Simulation summary

Q: What does DFT (r2SCAN) give for TiTa3Mo4 (P4/mmm)?
A: The magnitude of the Mo quadrupole coupling constant is 0.665 MHz and the highest Mo NQR frequency is 0.180 MHz.